Q: What does r²SCAN+rVV10 give for the Ir(111)/wz-Ga0.67Sc0.33N(0001)/Ir(111) heterostructure under short-circuit conditions (8 cation planes thick, ordered alloy with zigzag chains of the rarer cation, fcc Ir strained to fit the film, abrupt single-domain model, at the interface that the polarization points toward) (remark: not checked against measurements)?
A: The interfacial Ga–Ir contact density (Ga in the film, Ir in the electrode) is 15.3 per nm², the smallest interatomic separation between film-side Ga and electrode-side Ir is 2.53 Å, the average Ga–Ir contact length (Ga in the film, Ir in the electrode) is 2.82 Å, the interfacial Sc–Ir contact density (Sc in the film, Ir in the electrode) is 14.1 per nm², the smallest interatomic separation between film-side Sc and electrode-side Ir is 2.71 Å and the average Sc–Ir contact length (Sc in the film, Ir in the electrode) is 3.18 Å.